Q: What does DFT (r2SCAN) give for a statistically disordered mixed crystal of BaPtSi$_{1.5}$Ge$_{1.5}$ (I4mm)?
A: The atomic volume is 20.7 A^3/atom.